Simulation summary

* rhombohedral Ga₂CaAs₂ (R3̄m, no. 166), Te_As: DD-RSH-CAM transition level ε(1+/0) measured from the VBM 0.37 eV, donor ionization energy (1+/0) 0.01 eV
* rhombohedral Ta₄Na₂O₁₁ (R3̄c, no. 167), Hᵢ: r2SCAN with HSE06 band edges transition level ε(1+/1−) measured from the VBM 4.11 eV, transition level ε(1+/1−) measured down from the CBM 0.90 eV
* tetragonal LaVO4 (I41/amd), N on O's site: DFT-HSE06 transition level ε(1+/0) measured from the VBM 1.42 eV, donor ionization energy (1+/0) 3.17 eV, acceptor ionization energy (0/1−) 2.32 eV, transition level ε(0/1−) measured down from the CBM 2.26 eV
* orthorhombic Si₂Se (Cmcm, no. 63), Cl_Se: DFT-HSE06 transition level ε(1+/0) measured from the VBM 0.20 eV, donor ionization energy (1+/0) 0.30 eV